Compound & Case & Theory & Principal component of A(¹⁴N) with the smallest absolute value [MHz] & Nitrogen-14 hyperfine interaction tensor eigenvalue with the middle absolute value [MHz] & Principal ¹⁴N hyperfine coupling constant of largest magnitude [MHz] & Core-polarization correction to the ¹⁴N Fermi-contact hyperfine coupling [MHz] \\
\hline
w-AlN & Co$_\text{Al}$ defect, charge -2, spin 1, about C1 symmetry, nucleus: N with 3 Al at 1.81 Å and 1 Co at 2.14 Å, 2.14 Å from the atom with the most spin & DFT-HSE06 & 1.61 & 1.91 & 3.54 & 0.00 \\
α-GaN & Li$_\text{Ga}$-Si$_\text{Ga}$ pair, charge 0, spin 1/2, about Cs symmetry, nucleus: N with 4 Ga at 1.95 to 1.96 Å, 2.99 Å from the atom with the most spin, mean of 2 alike & DFT-HSE06 & 1.66 & 1.69 & 9.14 & -2.38 \\